DFT results

1. monoclinic hafnium oxide, vacancy–Nb complex (V(O)–Nb(Hf)), in its lowest form at each charge: DD-r2SCAN (remark: not checked against measurements) P_min (q = +1, EF at VBM), lowest principal value of the elastic dipole tensor Pij (P > 0 for expansion) -8.3 eV, middle eigenvalue of the elastic dipole tensor, charge state +1, EF at the valence band maximum (positive for lattice expansion) -5.7 eV, maximum eigenvalue of the elastic dipole tensor Pij for q = +1 and EF = E_VBM (positive = expansive) -2.0 eV
2. β-gallium oxide in C2/m, monoclinic, S–N complex (S(O)–N(O)), in its lowest form at each charge: HSE (remark: not checked against measurements) P_min (q = +1, EF at VBM), lowest principal value of the elastic dipole tensor Pij (P > 0 for expansion) 4.8 eV, middle eigenvalue of the elastic dipole tensor, charge state +1, EF at the valence band maximum (positive for lattice expansion) 17.5 eV, maximum eigenvalue of the elastic dipole tensor Pij for q = +1 and EF = E_VBM (positive = expansive) 17.9 eV